Simulation summary

Crystal & System & Method & Result \\
\hline
antimony telluride (Sb$_{2}$Te$_{3}$) & Te primary knock-on atom (PKA), tetradymite structure, PKA bonded to 6 Sb, 140-atom supercell at 0 K, r2SCAN+rVV10 lattice constants, recoil direction [-0.35 1 -0.65 0.03], 36° off the nearest bond direction, impact parameter 0.9 Å to the Te atom 4.2 Å ahead, single trajectory at a PKA energy of 10.9 eV & r²SCAN molecular dynamics & kinetic energy of the struck atom (at 80.47 fs) 0.56 eV; kinetic energy of the struck atom (at 115.93 fs) 0.08 eV; kinetic energy of the struck atom (at 175.35 fs) 0.11 eV; kinetic energy of the struck atom (at 265.35 fs) 0.52 eV; kinetic energy of the struck atom (at 392.85 fs) 1.19 eV; kinetic energy of the struck atom (at 587.85 fs) 0.37 eV \\
Si2N2O & recoiling O atom, sinoite structure, axes c < b < a, bonded to 2 Si, 200-atom cell at 0 K, kicked along [-0.18 0.26 1], 61° from pointing at a bonded neighbour, on a line that passes 1.3 Å from the N atom 2.5 Å ahead, one trajectory after a recoil of 18.8 eV & r²SCAN molecular dynamics & kinetic energy of the struck atom (at 2.99 fs) 17.68 eV; kinetic energy of the struck atom (at 3.74 fs) 17.16 eV; kinetic energy of the struck atom (at 6.02 fs) 15.54 eV; kinetic energy of the struck atom (at 8.4 fs) 13.40 eV; kinetic energy of the struck atom (at 12.73 fs) 8.12 eV; kinetic energy of the struck atom (at 19.43 fs) 3.60 eV \\